DFT results

Calculations on ordered AlAs0.5Sb0.5 in No. 160 with PBEsol yield a directional harmonic mean hole mass ⟨1/mh*⟩⁻¹ of 0.167 m₀.

Calculations on ordered AlP0.6As0.4 in No. 160 (+3% biaxial strain in the (0001) plane) with PBE+D3(BJ) yield a directional harmonic mean hole mass ⟨1/mh*⟩⁻¹ of 0.297 m₀.

Calculations on ordered Ga0.4Al0.6P0.6As0.4 in No. 160 with PBE yield a directional harmonic mean hole mass ⟨1/mh*⟩⁻¹ of 0.231 m₀.

Calculations on GaAlO3 in No. 146 (+3% biaxial strain in the (0001) plane, other dimensions held) with PBE+D3 yield a directional harmonic mean hole mass ⟨1/mh*⟩⁻¹ of 1.633 m₀.